First-principles data

Formula	Symmetry	Functional	Result
HfSc2Cu	P4/mmm	DFT-HSE06	density of states within about 0.2 eV of the Fermi level 0.750 states/eV per atom
Na2AgTlF6	R3	DFT-r2SCAN	formation energy -2.3 eV/atom